| Crystal | Space group | Case | Method | Remark | Result |
|---|---|---|---|---|---|
| orthorhombic ScSbTe3 | No. 62 | self-localized hole | r2SCAN+rVV10 | no self-trapped carrier was found | trapping energy 0.00 eV |
| ZnO | - | Na migration by the vacancy mechanism, wurtzite, on Zn's site, paired with a vacancy of Zn, charge -3 | RPA+ on HSE06's orbitals | The guest and the vacancy have formal charges of one sign, so they may repel, and be kept together only by the definition; this method missed its lab check | activation energy for migration in the (0 0 1) plane 1.26 eV |
| triclinic CuP10 | No. 2 | (011) slab, P-terminated, with 3 P beneath, from the bulk band edges | HSE06 | - | ionization energy 5.49 eV |
| α-Sr2V2O7 | P-1 | (010) surface, ending in O over 2 O, from the bulk band edges | HSE06 | - | ionization energy 8.53 eV |